DFT results

1. LiBaPtGe(101̄) (P2₁/m, monoclinic): PBE surface energy 0.48 J m⁻²
2. HfWAs₄(010) (Cm, monoclinic): r2SCAN+rVV10 surface energy 1.85 J m⁻²
3. Ce(NH₂)N(012̄) (P1̄, triclinic): r2SCAN+rVV10 surface energy 0.62 J m⁻²
4. Heusler Ru₂TiSi(100): r2SCAN+rVV10 surface energy 3.45 J m⁻²
5. C15b Laves phase CaMgNi₄(111), another cut of the same face: r²SCAN surface energy 1.52 J m⁻²
6. NaAcTe₂(111) (Fm3̄m, cubic): r2SCAN+rVV10 surface energy 0.40 J m⁻²
7. YScS₃(001) (Pnma, orthorhombic): r2SCAN+rVV10 surface energy 1.02 J m⁻²
8. ThRh2 (P63/mmc), (10-11) surface: PBE surface energy 1.44 J m⁻²
9. SrAuSi(110) (I4̄m2, tetragonal): r²SCAN surface energy 0.78 J m⁻²
10. SrAg₂Si₂(101) (I4/mmm, tetragonal): PBE surface energy 0.89 J m⁻²
11. AcPt₃S₄(110) (Pm3̄n, cubic): r2SCAN+rVV10 surface energy 0.95 J m⁻²
12. wülfingite (Zn(OH)₂), (110) face: r2SCAN+rVV10 surface energy 0.74 J m⁻²
13. CaAcAgSi₂(010) (Cmcm, orthorhombic): r²SCAN surface energy 0.57 J m⁻²
14. PbSn2S6 (P-31m), (0001) surface: r2SCAN+rVV10 surface energy 0.14 J m⁻²
15. CsNi₅InSe₂(001) (P4/mmm, tetragonal), different cut, spin-unpolarized: PBE surface energy 0.53 J m⁻²
16. ThCr2Si2-type BaPd₂As₂(112) (I4/mmm, tetragonal): r2SCAN+rVV10 surface energy 0.77 J m⁻²
17. TaAsS₂(0001) (R3̄m, rhombohedral): r²SCAN surface energy 0.04 J m⁻²
18. CaAu₂(011) (Imma, orthorhombic): PBE surface energy 0.59 J m⁻²
19. rock-salt YTe (Fm-3m), (100) surface: r2SCAN+rVV10 surface energy 0.46 J m⁻²
20. Ir₂AlSi(110) (Fm3̄m, cubic): r²SCAN surface energy 0.52 J m⁻²
21. HfS₂(0001) (P6₃/mmc, hexagonal): r2SCAN+rVV10 surface energy 0.14 J m⁻²
22. Ir₂AlB₂(103) (I4/mmm, tetragonal): PBE surface energy 1.43 J m⁻²
23. C15 HfW₂(211): r²SCAN surface energy 3.36 J m⁻²
24. La₅InN₄(010) (Cmmm, orthorhombic): PBE surface energy 0.34 J m⁻²
25. CaLaMg₂Si₂(001) (P4mm, tetragonal): r²SCAN surface energy 0.67 J m⁻²
26. Rh₃TlB₂(101̄0) (P6̄m2, hexagonal): r2SCAN+rVV10 surface energy 1.88 J m⁻²
27. C15 TaV2 (Fd-3m), (110) surface: r²SCAN surface energy 2.90 J m⁻²
28. CePH(101̄0) (P6₃/mmc, hexagonal): r2SCAN+rVV10 surface energy 1.22 J m⁻²
29. corundum-type Rh₂O₃(101̄4): r²SCAN surface energy 1.94 J m⁻²
30. chalcopyrite CuBS₂(110): r2SCAN+rVV10 surface energy 0.56 J m⁻²
31. TbFe₂Si₂(105) (I4/mmm, tetragonal), non-spin-polarized: r²SCAN surface energy 2.00 J m⁻²
32. Ca₂Pd₂Ag(011) (Immm, orthorhombic): r²SCAN surface energy 0.97 J m⁻²